{"compound": "monoclinic zirconia", "space_group": "P2₁/c", "system": "H atom occupying an O lattice site, 3-fold O site, q = +1", "method": "r²SCAN", "distance from H to O (the nearest O) [Å]": 2.45, "stretching force constant between H and O (the nearest O) [eV/Å²]": 1.9, "distance from H to O (the 2nd nearest O) [Å]": 2.48, "stretching force constant between H and O (the 2nd nearest O) [eV/Å²]": 1.7}
{"compound": "bixbyite indium oxide", "system": "interstitial H, q = +1", "method": "PBEsol", "distance from H to O (the 3rd nearest O) [Å]": 2.57, "stretching force constant between H and O (the 3rd nearest O) [eV/Å²]": -0.4, "distance from H to O (the 4th nearest O) [Å]": 2.59, "stretching force constant between H and O (the 4th nearest O) [eV/Å²]": -0.4, "distance from H to In (the 2nd nearest In) [Å]": 2.60, "stretching force constant between H and In (the 2nd nearest In) [eV/Å²]": 1.7}
{"compound": "ZnO (zinc oxide)", "system": "interstitial H, q = +1", "method": "HSE06", "remark": "its small supercell probably lowers the symmetry", "distance from H to O (the nearest O) [Å]": 0.96, "distance from H to Zn (the nearest Zn) [Å]": 2.11, "distance from H to Zn (the 2nd to 4th nearest Zn) [Å]": 2.47}
{"compound": "bromellite (beryllium oxide)", "system": "H atom occupying an O lattice site, charge state -1, H relaxed off-center, resembling an interstitial–vacancy pair", "method": "PBEsol", "distance from H to O (the 3rd to 4th nearest O among the neighbors of H and of its starting site) [Å]": 2.03, "stretching force constant between H and O (the 3rd to 4th nearest O among the neighbors of H and of its starting site) [eV/Å²]": 5.0, "distance from H to O (the 5th nearest O among the neighbors of H and of its starting site) [Å]": 2.12, "stretching force constant between H and O (the 5th nearest O among the neighbors of H and of its starting site) [eV/Å²]": 3.2, "distance from H to Be (the 4th to 5th nearest Be among the neighbors of H and of its starting site) [Å]": 2.93, "stretching force constant between H and Be (the 4th to 5th nearest Be among the neighbors of H and of its starting site) [eV/Å²]": 0.1}